Formula & Space group & Case & Functional & Result \\
\hline
ReSeTe & P-6m2 & - & PBE+D3(BJ) & crystallographic density D$_{x}$ 10.03 g/cc; mean nearest-neighbour distance 2.612 Å; lattice constant a 3.405 Å; cell length c 12.95 Å; average distance from the Re site to its 6 nearest neighbors 2.612 Å \\
MgPbO$_{2}$ & P4/nmm & - & rev-vdW-DF2 & crystallographic density D$_{x}$ 5.990 g/cc; mean nearest-neighbour distance 2.167 Å; lattice constant a 3.997 Å; cell length c 9.144 Å; average distance from the Pb site to its 4 nearest neighbors 2.335 Å \\
Al₅GaWO₁₂ & P1, #1 & - & PBE & crystallographic density D$_{x}$ 5.340 g/cc; mean nearest-neighbour distance 1.891 Å; lattice constant a 5.696 Å; unit-cell edge length b 5.757 Å; cell length c 5.757 Å; average distance from the Ga site to its 6 nearest neighbors 2.028 Å \\
CuPt-ordered In$_{0.5}$Ga$_{0.5}$P & R3m & - & PBEsol & crystallographic density D$_{x}$ 4.506 g/cc; mean nearest-neighbour distance 2.402 Å; lattice constant a 3.999 Å; cell length c 19.68 Å; average distance from the P site to its 4 nearest neighbors 2.454 Å \\
ordered SrHf$_{0.5}$Ti$_{0.5}$O$_{3}$ & Pmm2 & - & PBE & crystallographic density D$_{x}$ 6.177 g/cc; mean nearest-neighbour distance 2.103 Å; lattice constant a 4.055 Å; unit-cell edge length b 8.016 Å; cell length c 4.115 Å; average distance from the Sr site to its 8 nearest neighbors 2.795 Å \\
SnSiO$_{3}$ & R$\bar{3}$ & - & PBEsol & crystallographic density D$_{x}$ 4.780 g/cc; mean nearest-neighbour distance 1.859 Å; lattice constant a 4.732 Å; cell length c 20.94 Å; average distance from the Sn site to its 6 nearest neighbors 2.666 Å \\
SnGe$_{2}$O$_{3}$ & P4/mmm & - & r²SCAN & crystallographic density D$_{x}$ 6.267 g/cc; mean nearest-neighbour distance 2.148 Å; lattice constant a 3.020 Å; cell length c 18.13 Å; average distance from the O site to its 6 nearest neighbors 2.408 Å \\
Cd3Zn2O5 & I4/mmm & - & PBEsol & crystallographic density D$_{x}$ 7.736 g/cc; mean nearest-neighbour distance 2.122 Å; lattice constant a 3.244 Å; cell length c 22.36 Å; average distance from the Cd site to its 6 nearest neighbors 2.317 Å \\
BiPFe$_{2}$O$_{6}$ & R3m & AFM stacking of FM (10$\bar{1}$1) layers & PBEsol & crystallographic density D$_{x}$ 5.835 g/cc; mean nearest-neighbour distance 1.814 Å \\
HfNb$_{2}$Si$_{3}$ & Cmmm & - & PBEsol & crystallographic density D$_{x}$ 7.797 g/cc; mean nearest-neighbour distance 2.610 Å; lattice constant a 3.627 Å; unit-cell edge length b 4.635 Å; cell length c 11.37 Å; average distance from the Nb site to its 12 nearest neighbors 2.837 Å \\
ScInO$_{3}$ & I4/mcm & - & PBE & crystallographic density D$_{x}$ 5.274 g/cc; mean nearest-neighbour distance 2.124 Å; lattice constant a 5.791 Å; cell length c 7.803 Å; average distance from the In site to its 6 nearest neighbors 2.125 Å \\
Sr2LaNbO6 & Amm2 & - & LDA & crystallographic density D$_{x}$ 4.996 g/cc; mean nearest-neighbour distance 2.071 Å; lattice constant a 8.052 Å; unit-cell edge length b 6.226 Å; cell length c 6.669 Å; average distance from the La site to its 6 nearest neighbors 2.329 Å \\
Al2PN & R3m & - & PBE & crystallographic density D$_{x}$ 2.687 g/cc; mean nearest-neighbour distance 2.040 Å; lattice constant a 3.480 Å; cell length c 17.48 Å; average distance from the N site to its 4 nearest neighbors 2.035 Å \\
W$_{2}$SiC & P4/mmm & - & PBE & crystallographic density D$_{x}$ 12.81 g/cc; mean nearest-neighbour distance 2.357 Å; lattice constant a 3.333 Å; cell length c 4.756 Å; average distance from the W site to its 6 nearest neighbors 2.364 Å \\
Nb₂WCN₂ & Imm2, #44 & - & PBE & crystallographic density D$_{x}$ 10.46 g/cc; mean nearest-neighbour distance 2.208 Å; lattice constant a 5.738 Å; unit-cell edge length b 8.865 Å; cell length c 5.113 Å \\
In$_{4}$PNSb$_{2}$ & Pmm2 & - & PBEsol & crystallographic density D$_{x}$ 5.862 g/cc; mean nearest-neighbour distance 2.530 Å; lattice constant a 4.169 Å; unit-cell edge length b 4.282 Å; cell length c 11.86 Å; average distance from the N site to its 4 nearest neighbors 2.304 Å \\